Computed values

AlScY [No. 63] | r2SCAN meta-GGA | elastic tensor component C44: 23.3 GPa | elastic tensor component C55: 66.9 GPa | elastic tensor component C66: 62.7 GPa
Ga₂AuBa₂ [No. 15] | r2SCAN meta-GGA | elastic tensor component C11: 66.2 GPa | elastic tensor component C12: 36.1 GPa | elastic tensor component C13: 29.3 GPa | elastic tensor component C22: 56.9 GPa | elastic tensor component C23: 19.0 GPa | elastic tensor component C33: 73.1 GPa
C14H14OSe [P-1] | r2SCAN+rVV10 | elastic tensor component C11: 17.0 GPa | elastic tensor component C12: 8.4 GPa | elastic tensor component C13: 7.3 GPa | elastic tensor component C22: 29.0 GPa | elastic tensor component C23: 8.2 GPa | elastic tensor component C33: 22.6 GPa
Pt₄Sc₅Si₆ [No. 71] | r2SCAN meta-GGA | elastic tensor component C44: 90.1 GPa | elastic tensor component C55: 77.6 GPa | elastic tensor component C66: 92.4 GPa
ScK₃Sb₂ [No. 72] | r2SCAN+rVV10 | elastic tensor component C44: 8.2 GPa | elastic tensor component C55: 10.1 GPa | elastic tensor component C66: 9.1 GPa
Ga₂CuRh [No. 67] | r2SCAN meta-GGA | elastic tensor component C11: 296 GPa | elastic tensor component C12: 98.1 GPa | elastic tensor component C13: 110 GPa | elastic tensor component C22: 292 GPa | elastic tensor component C23: 104 GPa | elastic tensor component C33: 302 GPa
ScTaS4 [C2/m] | r2SCAN+rVV10 | elastic tensor component C44: 51.6 GPa | elastic tensor component C55: 32.3 GPa | elastic tensor component C66: 19.7 GPa | elastic tensor component C15: -9.0 GPa | elastic tensor component C25: -5.6 GPa | elastic tensor component C35: -35.3 GPa
PdCrHf₂ [No. 123] | r2SCAN meta-GGA | elastic tensor component C11: 210 GPa | elastic tensor component C12: 117 GPa | elastic tensor component C13: 110 GPa | elastic tensor component C33: 136 GPa | elastic tensor component C44: 71.2 GPa | elastic tensor component C66: 59.6 GPa
Sc₂CeK₂Se₆ [No. 12] | r2SCAN+rVV10 | elastic tensor component C11: 75.9 GPa | elastic tensor component C12: 24.4 GPa | elastic tensor component C13: 17.0 GPa | elastic tensor component C22: 77.1 GPa | elastic tensor component C23: 18.5 GPa | elastic tensor component C33: 48.6 GPa
Sn₂La [No. 63] | r2SCAN meta-GGA | elastic tensor component C11: 91.7 GPa | elastic tensor component C12: 47.7 GPa | elastic tensor component C13: 44.4 GPa | elastic tensor component C22: 45.9 GPa | elastic tensor component C23: 37.8 GPa | elastic tensor component C33: 105 GPa
TiBa₂Se₃S [No. 71] | r2SCAN+rVV10 | elastic tensor component C11: 107 GPa | elastic tensor component C12: 40.0 GPa | elastic tensor component C13: 33.5 GPa | elastic tensor component C22: 106 GPa | elastic tensor component C23: 25.5 GPa | elastic tensor component C33: 104 GPa
CeTeCl [No. 62] | r2SCAN+rVV10 | elastic tensor component C11: 99.8 GPa | elastic tensor component C12: 50.7 GPa | elastic tensor component C13: 39.5 GPa | elastic tensor component C22: 96.0 GPa | elastic tensor component C23: 45.0 GPa | elastic tensor component C33: 95.0 GPa
IrRuTiHf [No. 216] | r2SCAN meta-GGA | elastic tensor component C11: 231 GPa | elastic tensor component C12: 208 GPa | elastic tensor component C44: 79.1 GPa
PdPtAgAu [R3m] | r2SCAN meta-GGA | elastic tensor component C11: 270 GPa | elastic tensor component C12: 144 GPa | elastic tensor component C13: 122 GPa | elastic tensor component C33: 251 GPa | elastic tensor component C44: 30.6 GPa | elastic tensor component C14: -7.4 GPa
Au₂SiTe₃ [No. 44] | r2SCAN+rVV10 | elastic tensor component C11: 91.1 GPa | elastic tensor component C12: 40.8 GPa | elastic tensor component C13: 58.4 GPa | elastic tensor component C22: 88.5 GPa | elastic tensor component C23: 48.7 GPa | elastic tensor component C33: 69.0 GPa
Sc6Ge2SiS3 [C2/m] | r2SCAN meta-GGA | elastic tensor component C46: -18.0 GPa
CuZrSi [No. 129] | r2SCAN meta-GGA | elastic tensor component C11: 261 GPa | elastic tensor component C12: 95.6 GPa | elastic tensor component C13: 101 GPa | elastic tensor component C33: 269 GPa | elastic tensor component C44: 98.6 GPa | elastic tensor component C66: 134 GPa
LaAg3Se3 [R-3] | r2SCAN+rVV10 | elastic tensor component C15: 4.6 GPa
BaAuAl2Sn [I4mm] | r2SCAN meta-GGA | elastic tensor component C11: 104 GPa | elastic tensor component C12: 40.9 GPa | elastic tensor component C13: 45.7 GPa | elastic tensor component C33: 81.6 GPa | elastic tensor component C44: 41.5 GPa | elastic tensor component C66: 37.5 GPa
Al₄CoSc₅ [No. 123] | r2SCAN meta-GGA | elastic tensor component C11: 126 GPa | elastic tensor component C12: 60.2 GPa | elastic tensor component C13: 76.1 GPa | elastic tensor component C33: 89.3 GPa | elastic tensor component C44: 89.8 GPa | elastic tensor component C66: 92.6 GPa
GaBiTe₂ [No. 166] | r2SCAN+rVV10 | elastic tensor component C11: 80.0 GPa | elastic tensor component C12: 12.1 GPa | elastic tensor component C13: 25.8 GPa | elastic tensor component C33: 62.8 GPa | elastic tensor component C44: 48.2 GPa | elastic tensor component C14: 20.3 GPa
C8H7CoN3O2S2 [P-1] | r2SCAN+rVV10 | elastic tensor component C11: 23.3 GPa | elastic tensor component C12: 14.3 GPa | elastic tensor component C13: 11.7 GPa | elastic tensor component C22: 43.5 GPa | elastic tensor component C23: 8.3 GPa | elastic tensor component C33: 25.9 GPa
EuPtSb [Pnma] | r2SCAN meta-GGA | elastic tensor component C44: 52.8 GPa | elastic tensor component C55: 47.4 GPa | elastic tensor component C66: 38.2 GPa
Pt₇Mn₃ [No. 12] | r2SCAN meta-GGA | elastic tensor component C44: 109 GPa | elastic tensor component C55: 68.3 GPa | elastic tensor component C66: 115 GPa | elastic tensor component C15: 17.4 GPa | elastic tensor component C25: 2.0 GPa | elastic tensor component C35: -18.5 GPa